Simulation summary

HISS predicts that O interstitial near the amorphous La2O3/amorphous SiO2 interface (charge-dependent bonding (+2: 3 La + 1 O, -2: 4 La), 5.3 Å within a-La2O3 from interface 1) (remark: one site in one model; the same calculation in HSE06 missed its lab check) has a transition level above valence band of amorphous La2O3 (+2/0) of 1.74 eV.